Calculated properties

According to DFT-r2SCAN, an O atom (neighbours Ga at 1.83 Å (which has 5 O), Zn at 1.90 Å (4 O), Zn at 1.94 Å (4 O); 3.6 Å from the defect) at an O vacancy holding one H (charge +1; as H on metal; the missing O was bonded to 2 In and 2 Ga; nearest metals Ga at 1.9 Å, In at 2.2 Å, Ga at 2.6 Å, In at 2.8 Å and In at 3.5 Å) in a-InGaZnO4 (cooling rate 270 K/ps) (remark: not checked against measurements; a learned potential made the glass; without the cell's charged background, about 0.2 eV higher per unit of positive charge; with the core hole its sign may differ) has an initial-state O 1s binding-energy shift (relative to its element's mean in the defect-free film) of -0.80 eV and an initial-state O 1s binding-energy shift (relative to the same atom without the defect) of -0.75 eV.
According to DFT-r2SCAN, an O atom (bonded to 1 Ga and 2 Zn; 2.96 Å from the defect) at an O vacancy (charge 0; the missing O was bonded to 4 Zn; nearest metals Zn at 1.4 Å, Zn at 1.9 Å, Zn at 1.9 Å, Ga at 3.3 Å and Zn at 3.5 Å) in a-Ga-Zn-O (cation ratio Ga:Zn = 1:5) (remark: not checked against measurements; a learned potential made the glass; with the core hole its sign may differ) has an initial-state O 1s binding-energy shift (relative to its element's mean in the defect-free film) of -0.28 eV and an initial-state O 1s binding-energy shift (relative to the same atom without the defect) of -0.15 eV.